Computed values

- Ag₃Al(100) surface (Pmmn, #59), film 4.6 angstroms in thickness: EAM (force field) surface energy 0.94 J/m2
- AlBN₂(11-20) surface (P3m1, #156), film 4.3 angstroms in thickness: PET-OMat-S (machine-learned potential) surface energy 1.38 J/m2
- awaruite (Ni₃Fe), (111) slab, film 6.0 angstroms in thickness: DFT-PBE (remark: doubtful: it includes the strain energy of another functional's geometry) surface energy 1.99 J/m2
- Ta5NbC6 (C2/m), (010) surface, 14.3 Å film: SevenNet-0 (machine-learned potential) surface energy 2.76 J/m2
- BiSeI(010) surface (Pnma, #62), film 8.5 angstroms in thickness: DFT (LDA) (remark: doubtful: it includes the strain energy of another functional's geometry) surface energy 0.35 J/m2
- AgCuCl₂(11-20) surface (P3m1, #156), film 7.9 angstroms in thickness: DFT-PBE surface energy 0.00 J/m2
- HfNbCrN₃(11-20) surface (P3m1, #156), film 4.8 angstroms in thickness: DFT-r2SCAN (remark: doubtful: it includes the strain energy of another functional's geometry) surface energy 2.60 J/m2
- PtNiGeSi(100) surface (Pmn2₁, #31), film 7.1 angstroms in thickness: SevenNet-0 (machine-learned potential) surface energy 0.97 J/m2
- CeTiS₂(11-20) surface (R-3m, #166), film 7.5 angstroms in thickness: MACE-MPA-0 (machine-learned potential) surface energy 0.78 J/m2
- Bi₂O₂S(101) surface (I4/mmm, #139), film 10.9 angstroms in thickness: DFT-PBEsol surface energy 0.45 J/m2
- TaZrN(100) surface (P4/nmm, #129), film 6.2 angstroms in thickness: DFT-PBE (remark: doubtful: it includes the strain energy of another functional's geometry) surface energy 2.26 J/m2
- AlB₃P₂As₂(11-20) surface (R3m, #160), film 6.8 angstroms in thickness: PET-OMAD-S (machine-learned potential) surface energy 1.17 J/m2